First-principles data

* Mg$_3$CdTe$_4$ in P$\bar{4}$3m, As interstitial ($\mathrm{As_{i}}$), chemically ordered alloy: G₀W₀@r2SCAN + r2SCAN+rVV10 relaxation energies (remark: a lower state may be missing; the guest may have taken a host atom's site; spin-orbit coupling matters here, and is left out; an unsure finite-size correction; the host's gap may be too narrow; not converged with the cell's size; not checked against measurements) E(3+/+) - E$_{VBM}$ 0.68 eV
* SiI$_2$OCH$_3$* → CH$_3$O* + SiI$_2$* on the Si-terminated ZrSi$_2$(021) surface (c < a < b): r2SCAN+rVV10//rev-vdW-DF2 (remark: the same calculation in rev-vdW-DF2 missed its lab check; a lower path, on which other bonds change too, may exist) activation energy from the adsorbed reactant 1.08 eV
* WN in Pm$\bar{3}$m, one S atom captured by the W monovacancy: r²SCAN (remark: not checked against measurements; the lowest interstitial has a host atom off its site, which may take a high barrier to reach; in the undisturbed crystal it would dissolve less, bind to vacancies more strongly and perhaps move faster) log10 of the vacancy-to-host-atom ratio at which half of the sulfur is trapped at 100 °C -48.9, log10 of the vacancy-to-host-atom ratio at which half of the sulfur is trapped at 400 °C -27.4, log10 of the vacancy-to-host-atom ratio at which half of the sulfur is trapped at 800 °C -17.4
* amorphous In-Ga-Zn oxide (In:Ga:Zn = 1:4:1), In atom (bonded to 5 O; 3.77 Å from the defect) at interstitial H (charge -1; as H on metal; nearest metals Ga at 1.6 Å, Ga at 1.6 Å, Ga at 2.5 Å, Ga at 3.1 Å and Ga at 3.3 Å): r²SCAN (remark: such values missed their lab check, which had only other elements; a learned potential made the glass; usually not the lowest form at this charge; includes a lasting rearrangement of the glass) quadrupole coupling constant C_Q of ¹¹⁵In -134 MHz, electric field gradient asymmetry parameter 0.79
* HfZrO$_4$ in P$\bar{1}$, substitutional Ce on the Zr site ($\mathrm{Ce_{Zr}}$), chemically ordered alloy: DD-RSH-CAM Ce–O nearest-neighbour bond length for charge 0 2.13 Å, Ce displacement from the ideal lattice site, charge state 0 0.05 Å, Ce–O nearest-neighbour bond length for charge -1 2.22 Å, Ce displacement from the ideal lattice site, charge state -1 0.10 Å
* zinc-blende GaAs, substitutional Be on the Ga site neighboring substitutional O on the As site ($\mathrm{Be_{Ga}}$–$\mathrm{O_{As}}$), charge -1, spin 1/2, about Cs symmetry, nucleus: As with 4 Ga at 2.44 to 2.46 Å, 2.46 Å from the atom with the most spin, mean of 2 alike: HSE06 (remark: this charge is never the stable one; the isotropic part lacks core polarization; in a test radical the isotropic part was over 25% off the all-electron value) principal HFCC A(⁷⁵As), smallest in magnitude 73.0 MHz, arsenic-75 hyperfine tensor eigenvalue with the middle absolute value 77.7 MHz, largest-magnitude principal value of the ⁷⁵As hyperfine tensor 118 MHz
* CaF$_2$ in Fm$\bar{3}$m, diffusion of interstitial In, path: the lowest for long-range travel, charge +1: PBEsol (remark: depends on the cell's size; not checked against measurements) diffusion energy barrier 1.61 eV
* B-Ta$_2$O$_5$, substitutional P on the O site ($\mathrm{P_{O}}$), 8f position, 2-fold Ta coordination at mean distance 1.92 Å, μ$_i$ set to the elemental phases: HSE06 (remark: a lower state may be missing; an unsure finite-size correction; not checked against measurements) energy of defect formation with the Fermi level at the gap centre 0.73 eV